DFT results

Q: What does WC give for ZnMnSiO₅ [P1̄] (remark: not the ground state)?
A: The largest single-site spin moment (m_max) is 2.734 Bohr magnetons.

Task: estimate the HSE06 result for the (110) surface of LiNbFeSn [F-43m] (4.3 Å film).
Answer: largest single-site spin moment (m_max) 3.111 Bohr magnetons

Task: estimate the LDA result for Sr₄RuGaO₈ (strontium ruthenium gallium oxide) [Cmmm] (remark: not the ground state; doubtful: the moment doesn't fit the electron count, so bands are partly filled on this k-mesh).
Answer: largest single-site spin moment (m_max) 1.751 Bohr magnetons

Q: What does PBEsol give for Y₆CoI₁₀ (yttrium cobalt iodide) [P1̄] (remark: doubtful: the moment doesn't fit the electron count, so bands are partly filled on this k-mesh)?
A: The largest single-site spin moment (m_max) is 0.053 Bohr magnetons.